Calculations on a Ge vacancy near the interface of Al2O3 on Ge(001) (3.3 Å into the Ge from interface 1, the upper (001) face of Ge against Al2O3, at a site bonded to 4 Ge) with TASK (remark: one site in one model; not converged with the cell's size; the same calculation in HSE06 missed its lab check) yield an effective correlation energy U (charge -3) of 0.31 eV.
Calculations on the gas-phase reaction of Mo(N(CH3)2)4 with N2H4 to form Mo(N(CH3)2)3(NH2NH) and HN(CH3)2 with transition-state theory with Eckart tunneling on ωB97M-V//ωB97X-D3(BJ) (remark: this method missed its lab check on rates) yield a log10 of the reaction probability per collision (100 °C, high-pressure limit) of -11.7, a log10 of the reaction probability per collision (200 °C, high-pressure limit) of -10.5, a log10 of the reaction probability per collision (300 °C, high-pressure limit) of -9.6 and a log10 of the reaction probability per collision (400 °C, high-pressure limit) of -8.9.
Calculations on Ge(110)–H (one H per surface Ge) after uptake of 1.5 O per nm² (1.36 nm² cell) with r2SCAN+rVV10 yield a mean Bader charge (added O bonded to 1 Ge and 1 H) of -1.22 e, a mean O-Ge bond length (added O bonded to 1 Ge and 1 H) of 1.807 Å and a mean O-H bond length (added O bonded to 1 Ge and 1 H) of 0.971 Å.
Calculations on the point defect Mn_i in ordered Hf0.5Zr0.5O2 (No. 2) (an ordered alloy) with DD-RSH-CAM (remark: a lower state may be missing; this method missed its lab check) yield a lowest stable charge of -1 e.
With DFT-r2SCAN, we obtain for a Zn atom (bonded to 4 O at 1.91 to 2.13 Å) in amorphous Ga-Zn oxide (Ga:Zn = 1:2) (defect-free, quenched sample 7) (remark: such values missed their lab check; a learned potential made the glass) a quadrupole coupling C_Q of ⁶⁷Zn of 17.8 MHz and a field-gradient asymmetry η of 0.27.
Calculations on F in-diffusion at Si-terminated PtSi(011) (axes b < a < c, the most weakly bound atom of an adsorbed layer of 10.1 F atoms/nm² (8 per cell), with the others left on the surface, from its most stable site on the surface to that up to 2.37 Å deep) with rev-vdW-DF2 (remark: not checked against measurements; the layer reconstructs the surface, and other reconstructions may be lower; metastable, as a structure with a displaced host atom lies lower; the saddle leads to a state with a displaced host atom; the saddle leads to a state with another adatom moved) yield an overall barrier (without zero-point energy) of 3.05 eV, a zero-point correction to the barrier of -0.01 eV and a rate prefactor (300 °C) of 2.5e+12 s⁻¹.
Calculations on a Zn atom (bonded to 4 O at 1.90 to 2.03 Å) in non-crystalline Ga-Zn oxide of metal composition Ga:Zn = 2:1 (defect-free, quenched sample 7) with DFT-r2SCAN (remark: such values missed their lab check; a learned potential made the glass) yield a quadrupole coupling C_Q of ⁶⁷Zn of 24.5 MHz and a field-gradient asymmetry η of 0.66.
With harmonic transition-state theory on RPBE//rev-vdW-DF2, we obtain for the reaction (CH3)2NNH2* → N(CH3)2* + NH2* on Mo(110) precovered with 2.3 (EtCp) per nm² (1.75 nm² cell) (remark: may be too fast, as any rise to the separated fragments isn't counted; the reactant is unbound in this method, so this means little) a log10 of the forward rate constant in s⁻¹ (200 °C) of 5.1, a log10 of the forward rate constant in s⁻¹ (300 °C) of 6.4 and a log10 of the forward rate constant in s⁻¹ (400 °C) of 7.3.
Calculations on the band of the antisymmetric C-H stretch of CH3 bonded to O (4 modes per cell) at the reacting site after the step O-Hf(OMe)3* + H2S → O-Hf(OMe)2(SH)* + MeOH (earlier: Hf(OMe)4 monomer binds at O-H and loses OMe as MeOH) on hydroxylated α-cristobalite SiO2(101) (single silanols, 4.9 OH/nm²) (1.6 nm² cell) with r2SCAN+rVV10 (remark: not checked against measurements; the product may have lower forms) yield an infrared intensity (per cell, field normal to the surface) of 29 km/mol.
Calculations on a C atom (bonded to 3 H and Hf, and to 3 Ru of the surface) of intact adsorbed Hf(MeCp)2Me(OMe) on bare Ru(0001) surface (coverage 0.63 per nm²) with RPBE ΔSCF on r2SCAN+rVV10 geometries (remark: its lab check passed, but had no case like this; partly dissociated, with a bond stretched by over 18%; at best metastable, as a reacted form is lower) yield a core-level C 1s binding energy (from the Fermi level, calibrated to one measured line) of 284.73 eV.
Calculations on gaseous Ga(OH)(Me-amd)2⁻ (doublet, rearranged, anion of: bis(N,N'-dimethylacetamidinato)(hydroxo)gallium) with ωB97X-D3(BJ) (remark: the ion is at best metastable) yield a Ga-O distance of 1.870 Å and a shortest Ga-N distance of 1.946 Å.
Calculations on the gas-phase abstraction Ru(acac)3 + OH → Ru(CH3C(O)CHC(CH2)O)(acac)2 + H2O (acac: acetylacetonate) with PBE0-D3(BJ)//ωB97X-D3(BJ) (remark: the same calculation in ωB97M-V missed its lab check on transition metals' reaction enthalpies) yield a reaction enthalpy at 298 K of -106.4 kJ/mol.
With r2SCAN+rVV10, we obtain for the reaction Al* + PMe3(g) → Al(PMe3)* at a top Al atom (originally bonded to 6 F) on (01-12) surface of α-AlF3 at its hexacoordinate site (1.92 nm² cell) (remark: not checked against measurements; a state may be metastable) a reaction energy of the ligand's uptake of -1.83 eV.
Calculations on atomic N adsorbed on bare TaC(100) (coverage 0.78 per nm²) with rev-vdW-DF2 (remark: the same calculation in r2SCAN+rVV10 missed its lab check) yield an adsorption energy (negative if bound) of -5.46 eV and an adsorption energy (against half a free N2 molecule) of -0.30 eV.
Calculations on the F_i–Ti_Hf center in monoclinic HfO2 (No. 14) (charge -2, spin 1/2, about C1 symmetry, nucleus: Hf with 7 O at 2.01 to 2.32 Å, 3.72 Å from the atom with the most spin) with DFT-HSE06 yield a net spin on the atom (in its Voronoi cell) of 0.004 electrons and a net d spin on the atom (in its PAW sphere) of 0.003 electrons.
With r2SCAN with HSE06 band edges, we obtain for the point defect Fe_Pb in ordered PbZr0.5Ti0.5O3 (No. 160) (on the 3a site with 9 O neighbours at a mean 2.77 Å) (remark: a lower state may be missing; the carriers may be the host's own; a charge may not be stable; this method missed its lab check) a lowest stable charge of -2 e.
With DFT-r2SCAN, we obtain for the point defect Ta_Ga in luzonite Ga0.75Al0.25As (No. 215) (an ordered alloy) a distance from the Ta atom to its nearest neighbour, As (charge +1) of 2.52 Å, a displacement of the Ta atom from the lattice site (charge +1) of 0.02 Å, a distance from the Ta atom to its nearest neighbour, As (charge 0) of 2.54 Å and a displacement of the Ta atom from the lattice site (charge 0) of 0.01 Å.
With ωB97M-V//ωB97X-D3(BJ), we obtain for the gas-phase dissociation TiH(iPr)3⁺ (rearranged) → TiH(iPr)2⁺ + iPr (remark: not checked against measurements) a dissociation energy at 0 K of 2.38 eV.
With DFT-r2SCAN, we obtain for the F_i–Cd_Ga center in wurtzite GaN (No. 186) (charge -1, C1 but nearly Cs symmetry, local vibrational mode: the 4th highest of 8, mostly of atoms other than the defect's F, in a phonon gap) (remark: its lab check passed, but had no case like this) a harmonic wavenumber of 510 cm-1 and a harmonic wavenumber (¹⁵N in place of ¹⁴N at an N 2.42 Å from the defect's F) of 498 cm-1.
Calculations on the gas-phase dissociation Se(NH2)(NEt2)⁺ → Se(NEt2)⁺ + NH2 with ωB97M-V//ωB97X-D3(BJ) (remark: not checked against measurements; the ion is at best metastable) yield a dissociation energy at 0 K of 2.47 eV.
Calculations on near-interface oxygen vacancy in a-Al2O3/a-SiO2 (0.9 Å into the amorphous SiO2 from interface 1, total charge 0, reaction: Si-Si + a free H atom → Si• + H-Si, or a bridge of H) with r2SCAN + transition-state theory with a kT/h prefactor (remark: one path at one site in one model; not checked against measurements) yield a log10 of the zero-point-corrected reverse rate per second (at 125 °C) of 10.4 and a log10 of the zero-point-corrected reverse rate per second (at 400 °C) of 11.6.
Calculations on TiB2 (No. 191) (AlB2-type structure, in shear on (0001) along [2-1-10], other stresses relaxed) with DFT-r2SCAN yield a distance between the Ti-B neighbours that the load stretches most (at 0% shear strain) of 2.376 Å, a distance between the Ti-B neighbours that the load stretches most (at 1.4% shear strain) of 2.391 Å, a distance between the Ti-B neighbours that the load stretches most (at 3.5% shear strain) of 2.414 Å, a distance between the Ti-B neighbours that the load stretches most (at 7% shear strain) of 2.457 Å, a distance between the Ti-B neighbours that the load stretches most (at 10.5% shear strain) of 2.503 Å and a distance between the Ti-B neighbours that the load stretches most (at 14% shear strain) of 2.553 Å.
With PBE0-D3(BJ)//ωB97X-D3(BJ), we obtain for the gas-phase ligand exchange Ni(dmap)2 + SiH(CH3)3 → NiH(dmap) + Si(CH3)3(OCH(CH2N(CH3)2)(CH3)) (dmap: 1-dimethylamino-2-propoxide) (remark: not checked against measurements) a reaction enthalpy at 298 K of 60.3 kJ/mol.
With r2SCAN+rVV10, we obtain for the ligand transfer F* + Ga(CH3)3 → CH3* + GaF(CH3)2, which hands CH3 to a top In atom (originally bonded to 6 F) on InF3(01-12) (1.17 nm² cell) (remark: this method missed its lab check on barriers; a higher saddle may lie on the way; the barrier may be largely the molecule's release from another site; the saddle may be that of another motion) a transition-state energy (relative to the separated reactants) of -0.57 eV and a reverse barrier (from the adsorbed products) of 0.74 eV.